Within Stillinger-Weber (force field), monoclinic Zn₆S₂SeTe₃ (No. 8) is found to have a bulk modulus of 81 GPa. Within r²SCAN0, Rh on the Ca site in cubic CaF₂ (calcium fluoride) (No. 225) (1 in every 8 substituted) is found to have a theoretical gap between filled and empty levels of 5.867 eV, a net spin moment of the cell of 3 μB and a largest spin moment on one atom of 2.420 μB. W2Co3Cu3 (R32) was studied in DFT-LDA, where its density of states within about 0.4 eV of the Fermi level equals 0.645 states/eV per atom. tetragonal intermetallic ZrPd₂Cu (No. 139) was studied in PET-MAD-S 1.6 (machine-learned potential) (remark: without LO-TO splitting), where its highest zone-center phonon equals 198 cm⁻¹. The (100) surface of monoclinic Sc₃SiSe (No. 11) (14.9 Å thick layer) was studied in DFT-LDA, where its theoretical band gap equals 0.00 eV. A neutral vacancy on the Ag sublattice in monoclinic AgRhF₄ (silver rhodium fluoride) (No. 15) (24-site supercell) was studied in HLE16, where its net spin moment of the cell equals 1 μB and its largest spin moment on one atom equals 0.252 μB. coesite (SiO₂) (No. 15) was studied in WC (remark: doubtful: it includes the strain energy of another functional's geometry), where its formation energy equals -2.72 eV per atom. Experimentally, SiO2 (C2/c) has a formation enthalpy of -905 kJ/mol (coesite, 298 K). Within SCAN+rVV10, monoclinic K₂NbCl₂Br₄ (No. 12) (remark: doubtful: it includes the strain energy of another functional's geometry) is found to have a formation energy of -1.71 eV per atom. Within optPBE-vdW, the (001) surface of Pt2Cu3 (P42/m) (7.6 Å film) is found to have a work function of 5.37 eV. The (101) surface of tetragonal Ti₂Rh₄Ni₂B (titanium rhodium nickel boride) (No. 139) (13.2 Å thick layer) was studied in DFT (PBEsol), where its work function equals 5.30 eV. A film with its surfaces parallel to the (001) planes of intermetallic Nb₂Ru (ca. 10 Å thick, outermost niobium exchanged for vanadium) was studied in DFT-LDA, where its work function equals 3.98 eV. Within r²SCAN+D3(BJ), a neutral Mo-on-Sn antisite (9-fold site) in MoSn5 (I4/mcm) (24-atom cell, Mo-rich) is found to have a formation energy of 2.22 eV.